DFT results

Crystal	System	Method	Remark	Result
disordered RuO2 layer on Ru(0001), with 3.8 OH per nm² (a model of ruthenium's native oxide)	bis(dimethylamino)dimethylsilane adsorbed, 1.57 nm² cell	transition-state theory on rev-vdW-DF2//r²SCAN+rVV10	not checked against measurements; includes a change of the surface's moments; includes a rearrangement of the surface; its electronic state is in doubt; one patch of a glass that a learned potential made	Arrhenius activation energy of molecular desorption (250 °C) 1.17 eV; log10 of the rate constant of molecular desorption in s⁻¹ (150 °C) 6.3; log10 of the rate constant of molecular desorption in s⁻¹ (250 °C) 8.9; log10 of the rate constant of molecular desorption in s⁻¹ (350 °C) 10.7; log10 of the rate constant of molecular desorption in s⁻¹ (450 °C) 12.0
bare AlN(10-10)	surface Al atom (bonded to 3 N, and to Cl of the adsorbate; level with the adsorbate-free surface's top heavy atom; Al-N 1.79 to 1.92 Å, Al-adsorbate Cl 2.51 Å) beside reacted AlCl3 (split into AlCl2 (on Al and N) and Cl (on Al)), coverage 1.08 per nm²	r²SCAN ΔSCF on r²SCAN+rVV10 geometries	its lab check passed, but had no case like this; other products may be lower	core-level Al 2p3/2 binding-energy shift (relative to the substrate's own line) 0.74 eV; initial-state part of the Al 2p3/2 shift (relative to the substrate's own line) 0.63 eV; final-state (screening) part of the Al 2p3/2 shift (relative to the substrate's own line) 0.11 eV
aniline adsorbed on bare monoclinic HfO2(-111)	0.76 intact molecules per nm²	r²SCAN+rVV10	-	net Bader charge on the adsorbate 0.08 e; vacuum level shift on adsorption -0.69 eV
zinc blende GaN with Zn on 6.25% of the cation sites and compensating vacancies on 2.08% of the N sites	stress-free, one quasi-random Ga45Zn3N47 cell	DFT (PBEsol)	not checked against measurements	lattice constant a 4.512 Å